Simulation summary

Within r2SCAN, one impact of a neutral 35 eV Ar atom on bare Si(100) p(2x2) slab with tilted dimers (incident along the normal, on a line that passes 1.79 Å from Si at the top and 0.84 Å from Si 1.4 Å below the top, slab at 0 K) (remark: not checked against measurements; not converged with the k-mesh; one trajectory, not a mean) is found to have a lasting energy change (of the relaxed slab and whatever left it, at rest, over the untouched slab and the free projectile) of 6.88 eV. Within RPBE on r²SCAN geometries, one impact of a neutral 50 eV Xe atom on bare monoclinic HfO2(-111) (incident along the normal, on a line that passes 0.80 Å from O 1.2 Å below the top and 1.59 Å from Hf 1.2 Å below the top, slab at 0 K) (remark: not checked against measurements; one trajectory, not a mean) is found to have a lasting energy change (of the relaxed slab and whatever left it, at rest, over the untouched slab and the free projectile) of 5.60 eV. Within r²SCAN+rVV10 on r²SCAN geometries, one impact of a neutral 50 eV Ar atom on amorphous SiO2 with 1.4 free OH per nm² (incident at 75° from the normal, on a line that passes 1.09 Å from O 0.7 Å below the top and 0.87 Å from Si 1.7 Å below the top, slab at 0 K) (remark: not checked against measurements; one trajectory, not a mean; a learned potential made the glass) is found to have a lasting energy change (of the relaxed slab and whatever left it, at rest, over the untouched slab and the free projectile) of 2.23 eV. Within r2SCAN, one impact of a neutral 25 eV Ar atom on Si0.5Ge0.5(100)-(2×1), with one Cl on each dimer atom (incident along the normal, aimed at a point 0.1 Å from the highest Si atom, on a line that passes 0.64 Å from Cl 1.9 Å above the top and 0.10 Å from Si at the top, slab at 0 K) (remark: not checked against measurements; a longer run might end differently; one trajectory, not a mean) is found to have a lasting energy change (of the relaxed slab and whatever left it, at rest, over the untouched slab and the free projectile) of 4.68 eV.